Computed values

1. Sc₄FeCo₃ [I4/mmm, No. 139]: r2SCAN meta-GGA DOS near E_F (about ±0.4 eV) 0.532 states/eV per atom
2. C15 NbCo₂ [Fd3̄m, No. 227], Sb substituting for Nb (Sb_Nb), substituted fraction x = 1/8: r2SCAN meta-GGA DOS near E_F (about ±0.4 eV) 1.367 states/eV per atom
3. Ag7Cu2 [R-3], neutral Ag vacancy (next to 6 Ag and 6 Cu), 36-atom cell: HSE06 hybrid DFT (remark: doubtful) DOS near E_F (about ±0.4 eV) 0.209 states/eV per atom
4. VFe₄Au [F4̄3m, No. 216]: OFR2 (remark: doubtful) DOS near E_F (about ±0.4 eV) 0.644 states/eV per atom, spin polarisation near the Fermi level -12.24 %, maximum local spin moment 2.007 Bohr magnetons
5. Y₃IrNi₂Al₃ [P6̄2m, No. 189]: DFT (PBEsol) DOS near E_F (about ±0.4 eV) 0.761 states/eV per atom
6. Nb5WC2N4 [P3m1], neutral Nb vacancy (site 4 of 5), 48-atom cell: DFT (PBEsol) DOS near E_F (about ±0.4 eV) 0.274 states/eV per atom
7. TiMoS₂Te₂ [P6̄m2, No. 187]: HSE06 hybrid DFT DOS near E_F (about ±0.4 eV) 0.357 states/eV per atom
8. Mg3Ni4P4 [C2/m]: r2SCAN meta-GGA DOS near E_F (about ±0.4 eV) 0.398 states/eV per atom
9. HfTa₃C₄ [I4/mmm, No. 139], neutral Ta vacancy (V_Ta) (site 2 of 2), 32-atom host supercell: HSEsol DOS near E_F (about ±0.4 eV) 0.194 states/eV per atom
10. CaPd₂GeSi [P4/nmm, No. 129]: DFT (PBEsol) DOS near E_F (about ±0.4 eV) 0.503 states/eV per atom
11. Ta6W5Mo [Immm]: OFR2 DOS near E_F (about ±0.4 eV) 0.777 states/eV per atom
12. TiFePt₂ [P4/mmm, No. 123]: r2SCAN meta-GGA (remark: doubtful) DOS near E_F (about ±0.4 eV) 0.446 states/eV per atom, spin polarisation near the Fermi level -59.14 %, maximum local spin moment 2.859 Bohr magnetons